Simulation summary

Calculations on YAlB2O6 [#148] with HSE06 yield a theoretical band gap Eg of 7.43 eV.

Calculations on Bi2Te3-type indium(III) telluride (pressure: 2 GPa) with r²SCAN+D3(BJ) yield a relative volume change of -4.933 %.

Calculations on LaNiO2 [P4/mmm] with LDA yield a near-Fermi-level density of states (DOS, window half-width ≈ 0.2 eV) of 0.328 states/eV per atom, a ⟨vF⟩ of 4.661 10⁵ m/s, a degree of spin polarisation around EF of -7.79 % and a largest on-site spin moment of 0.099 μ_B.

Calculations on In4AlN4Sb [#160] (+2% (0001) biaxial strain) with PET-MAD-S 1.6 (machine-learned potential) yield a total energy per atom referenced to zero strain of 9.199 meV/atom and an avg. in-plane stress (+ = tension) of 4.089 GPa.

Calculations on PtPdGe2 [Pmn21] (-0.75% biaxial strain in the (001) plane) with HSE06 yield a near-Fermi-level density of states (DOS, window half-width ≈ 0.2 eV) of 0.238 states/eV per atom, a total energy per atom referenced to zero strain of 1.285 meV/atom and an avg. in-plane stress (+ = tension) of -1.696 GPa.

With HSE06, we obtain for Bi6GeTe3Se2 [C2/m] a theoretical band gap Eg of 0.00 eV.

Calculations on ScInN2 [#156] (-3.6% [0001] uniaxial strain) with r2SCAN yield a reciprocal of the direction-averaged inverse hole effective mass of 0.567 m_e, a total energy per atom referenced to zero strain of 1.459 meV/atom and a longitudinal stress in uniaxial tension (+) or compression (−) of -0.586 GPa.

With AM05, we obtain for Mn3Si2 [#166] a magnetic moment of 0.55 μ_B/atom.